{"compound": "L11 NiCu", "system": "(11-20) surface, 3.7 Å thick layer", "method": "BLYP", "density of states within about 0.2 eV of the Fermi level [states/eV per atom]": 0.979, "spin polarisation near the Fermi level [%]": -48.63, "largest spin moment on one atom [μB]": 0.577}
{"compound": "ZrTiInN", "space_group": "P-6m2", "method": "GGA-PBE", "lattice constant a [Å]": 3.193, "lattice constant c [Å]": 14.59, "density [g/cm³]": 6.907, "mean distance to the nearest neighbour [Å]": 2.396, "shortest distance between two atoms [Å]": 2.117}
{"compound": "ZrSnS2Se2", "space_group": "Pm", "system": "sheet, 2 layers", "method": "rev-vdW-DF2", "remark": "doubtful", "work function [eV]": 6.06}
{"compound": "Ge5Si2C", "space_group": "P3m1", "system": "neutral Ge-site vacancy (VGe) (site 3 of 5), 32-atom supercell", "method": "GGA-PBEsol", "mean outward shift of the defect site's first shell of neighbours [Å]": 0.250, "largest shift of a host atom [Å]": 0.478}
{"compound": "ordered GaTe0.5Se0.5", "space_group": "P3m1", "system": "atomically thin sheet, layer count 1", "method": "PBE+D3(BJ)", "energy of formation [eV per atom]": -0.34}
{"compound": "Zr2Co2PSb", "space_group": "R3m", "system": "(11-20) surface, 4.2 Å thick layer", "method": "GGA-PBE", "ionization potential [eV]": 3.55}
{"compound": "wurtzite AlAs", "space_group": "P63mc", "system": "(10-10) surface, 3.5 Å thick layer", "method": "revPBE", "remark": "doubtful: it includes the strain energy of another functional's geometry", "surface energy [J/m²]": 0.50}
{"compound": "RhCo", "space_group": "C2/m", "system": "(001) surface, 11.8 Å thick layer", "method": "GGA-PBEsol", "net moment [μB per atom]": 1.17}
{"compound": "GaAlAs2", "space_group": "C2", "system": "(100) surface, 20.3 Å film", "method": "PBE0@PBE", "theoretical band gap [eV]": 2.26}
{"compound": "Al5InTe3Se3", "system": "atomically thin sheet", "method": "HSE", "remark": "doubtful: it includes the strain energy of another functional's geometry", "energy of mixing from In2TeSe and Al2TeSe as such sheets [meV/atom]": 7.543}
{"compound": "BaSrTi2O6", "space_group": "R3m", "method": "PBEsol+U", "remark": "doubtful: this method may have relaxed the cell to another structure than the given one", "volume [Å³ per atom]": 12.4}
{"compound": "GdO", "space_group": "F-43m", "system": "(110) surface, 7.6 Å film", "method": "r²SCAN", "remark": "not the ground state", "electron affinity [eV]": 2.73}
{"compound": "cubic KMnF3", "method": "HSE", "net moment [μB per atom]": 1.00}
{"compound": "wolframite-type ScTaO4", "space_group": "P2/c", "system": "(010) surface, 11.3 Å film", "method": "WC", "theoretical band gap [eV]": 3.94}
{"compound": "MnCoS2", "space_group": "R-3m", "system": "(11-20) surface, 5.3 Å thick layer", "method": "GGA-PBEsol", "remark": "doubtful: it includes the strain energy of another functional's geometry", "surface energy [J/m²]": 0.83}
{"compound": "TaMoS4", "space_group": "P-6m2", "method": "optB88-vdW", "density of states within about 0.4 eV of the Fermi level [states/eV per atom]": 0.335}